* BeRbF$_{3}$ (P2$_{1}$2$_{1}$2$_{1}$): DFT-PBE density ρ 2.87 g/cm^3, formation energy ΔE$_{cp}$ relative to the most competing phases -12 meV atom⁻¹, E$_{coh}$ per atom 4.74 eV atom⁻¹
* Tl$_{2}$CsBrF$_{2}$ (P6$_{3}$/mmc): r2SCAN+rVV10 density ρ 6.80 g/cm^3, formation energy ΔE$_{cp}$ relative to the most competing phases 71 meV atom⁻¹, E$_{coh}$ per atom 3.33 eV atom⁻¹
* PbGeF$_{8}$ (C2/m): DFT-r2SCAN density ρ 5.19 g/cm^3, formation energy ΔE$_{cp}$ relative to the most competing phases 4 meV atom⁻¹, E$_{coh}$ per atom 3.66 eV atom⁻¹
* Ga$_{5}$FeSc (P4/mmm): DFT-r2SCAN density ρ 6.58 g/cm^3, formation energy ΔE$_{cp}$ relative to the most competing phases -18 meV atom⁻¹, E$_{coh}$ per atom 3.63 eV atom⁻¹, total DOS at the Fermi energy 0.26 per eV per atom
* ZnPdGd$_{2}$ (Fm$\bar{3}$m): DFT-PBE density ρ 8.79 g/cm^3, formation energy ΔE$_{cp}$ relative to the most competing phases 32 meV atom⁻¹, E$_{coh}$ per atom 3.63 eV atom⁻¹, total DOS at the Fermi energy 0.59 per eV per atom
* Rb4N5(N3)Br2 (Amm2): r2SCAN+rVV10 density ρ 3.34 g/cm^3, formation energy ΔE$_{cp}$ relative to the most competing phases 79 meV atom⁻¹, E$_{coh}$ per atom 3.83 eV atom⁻¹
* SnInIr (Fddd): DFT-r2SCAN density ρ 11.75 g/cm^3, formation energy ΔE$_{cp}$ relative to the most competing phases 76 meV atom⁻¹, E$_{coh}$ per atom 4.48 eV atom⁻¹, total DOS at the Fermi energy 0.38 per eV per atom
* Al$_{3}$O$_{3}$N (Imm2): r2SCAN+D4 density ρ 3.76 g/cm^3, formation energy ΔE$_{cp}$ relative to the most competing phases 81 meV atom⁻¹; vs measured: Al3O3N (cubic, Fd-3m): density 3.78 g/cm³ (calculated from lattice parameter)
* CaRu2Ge2 (Fddd): DFT-PBE density ρ 6.49 g/cm^3, formation energy ΔE$_{cp}$ relative to the most competing phases 33 meV atom⁻¹, E$_{coh}$ per atom 5.04 eV atom⁻¹, total DOS at the Fermi energy 0.22 per eV per atom
* NiAgF$_{6}$ (P$\bar{1}$): r2SCAN+U density ρ 4.85 g/cm^3, formation energy ΔE$_{cp}$ relative to the most competing phases 27 meV atom⁻¹
* GaBe$_{3}$Cr$_{2}$ (R$\bar{3}$m), ISPIN = 1: DFT-r2SCAN density ρ 5.66 g/cm^3, E$_{coh}$ per atom 3.55 eV atom⁻¹, total DOS at the Fermi energy 0.32 per eV per atom
* FeMg$_{3}$Y$_{3}$Sb$_{2}$ (P$\bar{6}$2m): DFT-PBE density ρ 4.94 g/cm^3, formation energy ΔE$_{cp}$ relative to the most competing phases 20 meV atom⁻¹, E$_{coh}$ per atom 3.59 eV atom⁻¹, total DOS at the Fermi energy 0.13 per eV per atom
* K$_{3}$BAs$_{2}$ (C2/c): r2SCAN+rVV10 density ρ 2.54 g/cm^3, formation energy ΔE$_{cp}$ relative to the most competing phases -15 meV atom⁻¹, E$_{coh}$ per atom 3.03 eV atom⁻¹; vs measured: density 2.464 g/cm³ (monoclinic, calculated from X-ray cell)
* WGd$_{6}$O$_{12}$ (R$\bar{3}$): r2SCAN+U density ρ 8.18 g/cm^3
* GaPd$_{2}$Pa (Pnma): DFT-r2SCAN density ρ 11.51 g/cm^3, formation energy ΔE$_{cp}$ relative to the most competing phases 33 meV atom⁻¹, E$_{coh}$ per atom 5.01 eV atom⁻¹, total DOS at the Fermi energy 0.88 per eV per atom
* Ce$_{2}$SrBaO$_{6}$ (P2$_{1}$/m): DFT-r2SCAN density ρ 6.02 g/cm^3, formation energy ΔE$_{cp}$ relative to the most competing phases 21 meV atom⁻¹, E$_{coh}$ per atom 6.30 eV atom⁻¹
* NpLuO$_{4}$ (P4/mmm): DFT-r2SCAN density ρ 10.78 g/cm^3, formation energy ΔE$_{cp}$ relative to the most competing phases -6 meV atom⁻¹, E$_{coh}$ per atom 6.92 eV atom⁻¹
* Cu$_{2}$GdNaF$_{8}$ (I422): DFT-r2SCAN density ρ 5.07 g/cm^3, formation energy ΔE$_{cp}$ relative to the most competing phases -6 meV atom⁻¹, E$_{coh}$ per atom 4.56 eV atom⁻¹
* lutetium oxychloride (C2/m): DFT-r2SCAN density ρ 6.41 g/cm^3, E$_{coh}$ per atom 6.15 eV atom⁻¹
* NaCrO$_{5}$S (C2/c): r2SCAN+U density ρ 3.49 g/cm^3
* cubic perovskite cesium trichlorostannate: r2SCAN+rVV10 density ρ 3.53 g/cm^3, formation energy ΔE$_{cp}$ relative to the most competing phases 27 meV atom⁻¹, E$_{coh}$ per atom 3.33 eV atom⁻¹; vs measured: CsSnCl3 (monoclinic, P21/c): density 3.46 g/cm³ (single crystal, X-ray density)
* Fe$_{5}$Cr$_{4}$Ge$_{2}$ (R$\bar{3}$m): DFT-PBEsol density ρ 8.66 g/cm^3, total DOS at the Fermi energy 1.08 per eV per atom
* Ba$_{3}$IrC$_{3}$N$_{3}$ (P$\bar{6}$): DFT-r2SCAN density ρ 5.15 g/cm^3, formation energy ΔE$_{cp}$ relative to the most competing phases 199 meV atom⁻¹, E$_{coh}$ per atom 5.63 eV atom⁻¹, total DOS at the Fermi energy 0.33 per eV per atom
* BaBO2Cl (P21): r2SCAN+rVV10 density ρ 3.83 g/cm^3, formation energy ΔE$_{cp}$ relative to the most competing phases 19 meV atom⁻¹, E$_{coh}$ per atom 6.06 eV atom⁻¹